| Crystal | System | Method | Remark | Binding energy (positive if they attract) (S_O(+4) + N_i(+2) → S_O–N_i(+6)) [eV] |
|---|---|---|---|---|
| m-hafnium(IV) oxide | N interstitial defect paired with O-site S | DFT-HSE06 | S_O–N_i(+6) may not be converged; S_O–N_i can rearrange into a lower defect; N_i can rearrange into a lower defect; a level of S_O–N_i may be missing | -0.93 |